DFT results

PBE gives the neutral Cu_i defect in rhombohedral GaF3 (32-atom supercell, Ga-rich conditions) (remark: doubtful) a formation energy of 3.4 eV.
r²SCAN gives the (100) surface of Ga2AlAs3 (space group Imm2) (8.0 Å film) an E_vac − E_VBM of 5.4 eV.
HSE06@PBE gives the (0001) facet of SnO2 (space group P3221) (slab thickness = 10.6 Å) an E_vac − E_VBM of 8.9 eV. When SnO2 (P42/mnm) is measured, the ionisation energy is 7.9 eV (valence band maximum relative to vacuum).
PBE gives the neutral Ti_Al defect (site 5 of 5) in Al4CuTi (space group Cmmm) (pure-element reservoirs, 24-atom supercell) a formation energy of 0.6 eV.